Crystal; Symmetry; System; Functional; Remark; Result
VSnS3Te; P3m1, no. 156; neutral S_i defect, 24-atom host supercell; rVV10; -; "density of states within about 0.4 eV of the Fermi level 0.473 states/eV per atom; spin polarisation near the Fermi level 52.64 %; net spin moment of the cell 6.206 μB; largest spin moment on one atom 1.535 μB"
TiCuAl2; Cm, no. 8; Ta_Ti defect, substitution level 1/9; r2SCAN; -; density of states within about 0.4 eV of the Fermi level 0.589 states/eV per atom
GaAl5; P-3m1, no. 164; -; PBEsol; -; density of states within about 0.4 eV of the Fermi level 0.414 states/eV per atom
Mg4La2PtCu; Amm2, no. 38; Co_Cu defect, substitution level 1/4; r2SCAN; -; density of states within about 0.4 eV of the Fermi level 0.546 states/eV per atom
LaY2Mn4Sn4; Immm; -; HSE06; -; "density of states within about 0.4 eV of the Fermi level 0.428 states/eV per atom; spin polarisation near the Fermi level -60.71 %; largest spin moment on one atom 4.339 μB"
BaPd4B; Pnma; neutral Pd interstitial, 24-atom cell; HSE06; -; density of states within about 0.4 eV of the Fermi level 0.223 states/eV per atom
CaScSe2; P4/nmm, no. 129; neutral V_Se defect (next to 5 Ca and 1 Sc), 32-atom host supercell; r2SCAN; -; density of states within about 0.4 eV of the Fermi level 0.411 states/eV per atom
Sc6SbSe5; C2/m, no. 12; Te_Se defect (site 1 of 3), substitution level 1/20; r2SCAN+SOC; -; density of states within about 0.4 eV of the Fermi level 0.585 states/eV per atom
Ba2Pd5B4; C2/m, no. 12; -; SOGGA; -; density of states within about 0.4 eV of the Fermi level 0.290 states/eV per atom
BaZn2Ga6; P4/mmm, no. 123; Ge_Ga defect (10-fold site), substitution level 1/24; PBEsol; -; density of states within about 0.4 eV of the Fermi level 0.331 states/eV per atom
Hf5Mo5Ge6; P321, no. 150; neutral Mo_Hf defect (8-fold site), 32-atom host supercell; LDA; -; density of states within about 0.4 eV of the Fermi level 0.707 states/eV per atom
Sc4InSeS2; P2/m, no. 10; -; HISS; -; density of states within about 0.4 eV of the Fermi level 0.333 states/eV per atom
La4Zn3Si5; P-6m2; Ag substituting for Zn (site 1 of 2), 1 in 9; r2SCAN+SOC; -; density of states within about 0.4 eV of the Fermi level 0.436 states/eV per atom
BaPd2GeAs; I4/mmm, no. 139; neutral Ge_As defect, 30-atom host supercell; HISS; -; density of states within about 0.4 eV of the Fermi level 0.310 states/eV per atom
antiperovskite Ca3TlN; -; neutral Ca_i defect, 40-atom host supercell; HSE06; -; density of states within about 0.4 eV of the Fermi level 0.524 states/eV per atom
CoPt4; I4/mmm, no. 139; neutral Pt_Co defect, 25-atom host supercell; PBEsol; -; "density of states within about 0.4 eV of the Fermi level 1.269 states/eV per atom; spin polarisation near the Fermi level -14.80 %; largest spin moment on one atom 1.975 μB"
WSeTe; -; Ga_W defect in a sheet, with 25% gallium; HISS; -; density of states within about 0.4 eV of the Fermi level 0.157 states/eV per atom
Y2Pd6P3; P31m, no. 157; Ta_Y defect, substitution level 1/6; r2SCAN+SOC; -; density of states within about 0.4 eV of the Fermi level 0.440 states/eV per atom
Ta5Nb5W2; C2/m, no. 12; -; r2SCAN; -; density of states within about 0.4 eV of the Fermi level 1.104 states/eV per atom
LiNiH3; R-3m, no. 166; -; r2SCAN; -; density of states within about 0.4 eV of the Fermi level 0.139 states/eV per atom
C15 LaRh2; Fd-3m; Ni substituting for Rh, 1 in 16; HSE06; doubtful: the average over energy may be far from the value at the Fermi level itself, and can even change the other way; density of states within about 0.4 eV of the Fermi level 0.398 states/eV per atom
MgIrZn2O6; R3, no. 146; -; rev-vdW-DF2; -; density of states within about 0.4 eV of the Fermi level 0.544 states/eV per atom
Au2Cu13; P-1, no. 2; -; r2SCAN; -; density of states within about 0.4 eV of the Fermi level 0.274 states/eV per atom
BaPdAg2In4; R-3m; -; r2SCAN+rVV10; -; density of states within about 0.4 eV of the Fermi level 0.384 states/eV per atom
V3W5; Im-3m, no. 229; -; PBEsol; -; density of states within about 0.4 eV of the Fermi level 0.620 states/eV per atom
TaRhNi2; P4/mmm; -; r2SCAN+rVV10; -; density of states within about 0.4 eV of the Fermi level 0.444 states/eV per atom
gamma2-Mn5Al8; R3m, no. 160; Ag_Mn defect (next to 6 Al and 6 Mn), substitution level 1/10; HISS; -; "density of states within about 0.4 eV of the Fermi level 0.329 states/eV per atom; spin polarisation near the Fermi level -22.22 %; largest spin moment on one atom 3.924 μB"
Zr2Pt2Se7Te; P3m1; Ta substituting for Zr (site 1 of 2), 1 in 6; r2SCAN+D3(BJ); -; density of states within about 0.4 eV of the Fermi level 0.235 states/eV per atom
La8Si5As; I-4, no. 82; neutral V_La defect (site 2 of 2), 28-atom host supercell; PBEsol; doubtful: the average over energy may be far from the value at the Fermi level itself, and can even change the other way; density of states within about 0.4 eV of the Fermi level 0.690 states/eV per atom
Ta5W; Cmmm, no. 65; neutral V_W defect, 24-atom host supercell; TM; -; density of states within about 0.4 eV of the Fermi level 1.144 states/eV per atom
La4Pt; I4/m, no. 87; neutral O_i defect, 25-atom host supercell; HSE06; -; density of states within about 0.4 eV of the Fermi level 0.958 states/eV per atom
Nb3B4; Immm, no. 71; -; PBEsol; -; density of states within about 0.4 eV of the Fermi level 0.297 states/eV per atom